Sr2AgIrO6 (P-1) / r²SCAN / single-crystal elastic constant C11: 127 GPa / single-crystal elastic constant C12: 80.8 GPa / single-crystal elastic constant C13: 91.8 GPa / single-crystal elastic constant C22: 162 GPa / single-crystal elastic constant C23: 81.6 GPa / single-crystal elastic constant C33: 167 GPa
BiThTe (P4/nmm) / HSE06 / calculated band gap in the presence of spin-orbit coupling: 0.00 eV
Mo2Rh6Pt (Fmmm) / r²SCAN / Mo 4d contribution to N(E_F) in states per eV per Mo atom: 1.02 / Rh 4d contribution to N(E_F) in states per eV per Rh atom: 0.88 / Pt 5d contribution to N(E_F) in states per eV per Pt atom: 0.51
Hf3ZrSb2P2 (P3m1) / r²SCAN / ⟨ε_2^inter⟩ (800–2500 nm): 35
SrLa2RhO6 (P21/c) / r2SCAN shifted to the HSE06 gap / static refractive index n(0): 2.28 / ε_∞: 5.20 / index of refraction at 589 nm: 2.37 / Δn(λ → ∞): 0.090 / refractive-index anisotropy at 589 nm: 0.554 / energy at which direct absorption first reaches 1 per micrometre: 1.89 eV
C10H16Cl2N4O8 (P-1) / r2SCAN+rVV10 / effective mass of electrons: 22.00 m_0
ScMoO4 (Pbcn) / r2SCAN+U / hole effective mass along the a axis: 1.8 m_0 / m_h* along b: 2.5 m_0
Ni7B3 (P63mc) / r²SCAN / distance between the nearest nickel and boron atoms: 1.98 Å
Y2Ga3Al3 (R-3m) / r²SCAN / average net Bader charge per Y atom: 1.44 e / average net Bader charge per Ga atom: -0.65 e / average net Bader charge per Al atom: -0.31 e
Sr2PdGa10 (I4/mmm) / r²SCAN / atomic volume: 20.0 Å^3/atom
Rb3Hg2Br7 (Cmmm) / r2SCAN+rVV10 / energy above hull (E_hull): 55 meV/atom / atomization energy per atom: 2.44 eV/atom / crystal density: 4.89 g cm⁻³ / formation enthalpy with spin-orbit coupling: -1.237 eV/atom
MoSeS (P-3m1) / r2SCAN+rVV10 / pressure coefficient of the band gap dE_g/dP: -121 meV/GPa / calculated volumetric deformation potential of the energy gap: 4.20 eV / calculated slope of the minimum direct gap vs. ln(V/V_0): -0.41 eV / inverse volume compressibility: 34.6 GPa
TiPdSi (Pnma) / r²SCAN / single-crystal elastic constant C11: 269 GPa / single-crystal elastic constant C12: 136 GPa / single-crystal elastic constant C13: 106 GPa / single-crystal elastic constant C22: 262 GPa / single-crystal elastic constant C23: 134 GPa / single-crystal elastic constant C33: 332 GPa
Cs2LiHg3F12 (R-3) / HSE06 / calculated energy band gap: 2.30 eV
BaSnAs (P4/nmm) / r2SCAN+rVV10 / reflectance (λ = 450 nm): 29 % / reflectance (λ = 550 nm): 33 % / reflectance (λ = 633 nm): 43 % / reflectance (λ = 650 nm): 43 %
TiRh6In5 (Cmmm) / r²SCAN / 3d orbital population per Ti atom (occupied states): 2.6 / occupied Ti 3d band centre relative to E_F: -2.77 eV / 4d orbital population per Rh atom (occupied states): 8.5 / occupied Rh 4d band centre relative to E_F: -2.66 eV / 5s orbital population per In atom (occupied states): 1.0 / occupied In 5s band centre relative to E_F: -7.01 eV